DFT results

1. H-LaBO3 (P21/m): r²SCAN Voigt–Reuss–Hill shear modulus 45.41 GPa, Young's modulus (Voigt–Reuss–Hill average) 119.8 GPa, Hill-averaged Poisson ratio 0.319, vL (polycrystal) 5.782 km s⁻¹, transverse wave speed cT in a polycrystalline solid 2.979 km s⁻¹